Calculated properties

ordered Ba0.5Sr0.5NbO3 (P4/mmm) by PBE (remark: doubtful: it includes the strain energy of another functional's geometry) → ΔE_f -2.81 eV/atom
TaV2N3 (P-6m2) by PBE → density 9.479 g/cc, average nearest-neighbour interatomic distance 2.114 angstrom, unit-cell edge length a 2.832 angstrom, c-axis lattice parameter 8.196 angstrom, ⟨d_NN⟩ (V site, 6-fold coordination) 2.096 angstrom
HgGaSe2Br (P2/m) by PBEsol → ⟨d_NN⟩ (Hg site, 6-fold coordination) 2.874 angstrom
PbNbO3 (Pm-3m) by rSCAN → mean density of states in a window of roughly ±0.2 eV centred on E_F 0.383 states/eV per atom